{"formula": "Sr2As2O2Se3", "sg": "C2/m", "xc": "r²SCAN", "hole effective mass (harmonic mean over directions) [m_0]": 0.297, "highest Γ-point phonon frequency of the simulation cell [cm-1]": 702.1}
{"formula": "BeCdZn2Te4", "sg": "Cm", "xc": "r²SCAN", "hole effective mass (harmonic mean over directions) [m_0]": 0.283, "E_mix (ref. BeZnTe2 and CdZnTe2, both Cm) [meV per atom]": 24.32}
{"formula": "Sr2CrTaO6", "sg": "I4/m", "xc": "PBEsol", "remark": "not the ground state; doubtful", "hole effective mass (harmonic mean over directions) [m_0]": 2.681}
{"formula": "InAl3P3Sb", "sg": "P3m1", "xc": "PBEsol", "hole effective mass (harmonic mean over directions) [m_0]": 0.270, "arithmetic mean of the Voigt and Reuss shear moduli [GPa]": 35.14, "VRH-averaged elastic modulus E [GPa]": 90.41, "elastic stiffness c11 [GPa]": 121.4, "elastic stiffness c12 [GPa]": 48.77}
{"formula": "Zn2Cd2STe3", "sg": "C2", "xc": "PBEsol", "hole effective mass (harmonic mean over directions) [m_0]": 0.177, "arithmetic mean of the Voigt and Reuss shear moduli [GPa]": 19.65, "VRH-averaged elastic modulus E [GPa]": 52.17, "highest Γ-point phonon frequency of the simulation cell [cm-1]": 287.3, "E_mix (ref. Zn4STe3 and Cd4STe3, both I-42m) [meV per atom]": 2.811, "ν_VRH": 0.327}
{"formula": "ordered Hf0.5Zr0.5Si0.5Ge0.5O4", "sg": "I-4m2", "xc": "LDA", "hole effective mass (harmonic mean over directions) [m_0]": 2.460}
{"formula": "ordered ScBr2I0.5Cl0.5", "sg": "Cm", "xc": "sX-LDA", "hole effective mass (harmonic mean over directions) [m_0]": 1.284}
{"formula": "Ga6ScAlO12", "sg": "R-3", "xc": "LDA", "hole effective mass (harmonic mean over directions) [m_0]": 2.324}
{"formula": "BeZnSi2Sb3P", "sg": "P1", "xc": "r²SCAN", "hole effective mass (harmonic mean over directions) [m_0]": 0.198, "arithmetic mean of the Voigt and Reuss shear moduli [GPa]": 44.70, "VRH-averaged elastic modulus E [GPa]": 109.7, "highest Γ-point phonon frequency of the simulation cell [cm-1]": 520.5, "E_mix (ref. BeZnSi2P4 and BeZnSi2Sb4, both I-4) [meV per atom]": 34.42, "ν_VRH": 0.226}
{"formula": "ordered Ga0.75Al0.25As0.25Sb0.75", "sg": "Pmm2", "xc": "HLE17", "remark": "doubtful: the gap is so narrow that the bands may be inverted", "hole effective mass (harmonic mean over directions) [m_0]": 0.059}
{"formula": "ordered In0.4Al0.6As0.4Sb0.6", "sg": "R3m", "xc": "PBEsol", "remark": "doubtful: the gap is so narrow that the bands may be inverted", "hole effective mass (harmonic mean over directions) [m_0]": 0.079}
{"formula": "Ca3SiF2", "sg": "Cmcm", "xc": "HSE06", "remark": "doubtful", "hole effective mass (harmonic mean over directions) [m_0]": 0.466}
{"formula": "Sr3CaMg2Se6", "sg": "C2", "xc": "PBEsol", "hole effective mass (harmonic mean over directions) [m_0]": 0.401, "highest Γ-point phonon frequency of the simulation cell [cm-1]": 234.8}
{"formula": "VInO3", "sg": "R-3", "xc": "MS-B86bl", "hole effective mass (harmonic mean over directions) [m_0]": 4.543, "max. atomic spin moment m_s [μ_B]": 1.849}
{"formula": "MgSnSeO6", "sg": "P312", "xc": "v2-sregTM", "remark": "doubtful", "hole effective mass (harmonic mean over directions) [m_0]": 3.876}
{"formula": "Ag2NaInI4", "sg": "P2/m", "xc": "MVS", "remark": "doubtful", "hole effective mass (harmonic mean over directions) [m_0]": 0.484}
{"formula": "AlScGe2O7", "sg": "C2", "xc": "r²SCAN", "hole effective mass (harmonic mean over directions) [m_0]": 3.432}
{"formula": "Sb2O2Se", "sg": "P2_1/m", "xc": "r2SCAN+D3(BJ)", "remark": "doubtful", "hole effective mass (harmonic mean over directions) [m_0]": 0.904}
{"formula": "ScGaAlN3", "sg": "I4mm", "xc": "PBEsol", "hole effective mass (harmonic mean over directions) [m_0]": 0.319, "arithmetic mean of the Voigt and Reuss shear moduli [GPa]": 156.8, "VRH-averaged elastic modulus E [GPa]": 381.3, "elastic stiffness c11 [GPa]": 447.5, "elastic stiffness c12 [GPa]": 51.70}
{"formula": "TlAg2InCl6", "sg": "R-3", "xc": "r²SCAN", "remark": "doubtful", "hole effective mass (harmonic mean over directions) [m_0]": 2.502}
{"formula": "ordered Zn0.5Cd0.5S0.25Se0.5Te0.25", "sg": "Amm2", "xc": "LDA", "remark": "doubtful: the gap is so narrow that the bands may be inverted", "hole effective mass (harmonic mean over directions) [m_0]": 0.123}
{"formula": "SrLa2SnO6", "sg": "R3", "xc": "r²SCAN", "hole effective mass (harmonic mean over directions) [m_0]": 1.639}
{"formula": "TlGaCl2F4", "sg": "C2/m", "xc": "r2SCAN+D3(BJ)-ATM", "remark": "doubtful", "hole effective mass (harmonic mean over directions) [m_0]": 1.293}
{"formula": "Fe3RuGa12", "sg": "Amm2", "xc": "r2SCAN+rVV10", "hole effective mass (harmonic mean over directions) [m_0]": 0.704, "E_mix (ref. FeGa3 and RuGa3, both P42/mnm) [meV per atom]": 4.165}
{"formula": "Na2CuPS4", "sg": "I-4", "xc": "TASK", "remark": "doubtful", "hole effective mass (harmonic mean over directions) [m_0]": 2.220}
{"formula": "Rb2AuH5", "sg": "I4mm", "xc": "PBEsol", "remark": "doubtful", "hole effective mass (harmonic mean over directions) [m_0]": 2.408}
{"formula": "Hf2SnS5Se", "sg": "P3m1", "xc": "HLE16", "hole effective mass (harmonic mean over directions) [m_0]": 0.408}
{"formula": "ordered AlSi0.25Ge0.75P", "sg": "Cm", "xc": "r²SCAN", "hole effective mass (harmonic mean over directions) [m_0]": 0.226, "highest Γ-point phonon frequency of the simulation cell [cm-1]": 441.7, "E_mix (ref. AlSiP and AlGeP, both R3m) [meV per atom]": 8.687}
{"formula": "ordered RbBaAs0.5Sb0.5", "sg": "P4mm", "xc": "PBEsol", "remark": "doubtful", "hole effective mass (harmonic mean over directions) [m_0]": 1.083}
{"formula": "Cs2SnS2O8", "sg": "R-3m", "xc": "TASK", "hole effective mass (harmonic mean over directions) [m_0]": 2.032}
{"formula": "MgHg3S4", "sg": "P-43m", "xc": "r²SCAN", "hole effective mass (harmonic mean over directions) [m_0]": 0.267}
{"formula": "BiSbSTeSe", "sg": "Cm", "xc": "rVV10", "remark": "doubtful: the gap is so narrow that the bands may be inverted", "hole effective mass (harmonic mean over directions) [m_0]": 0.170}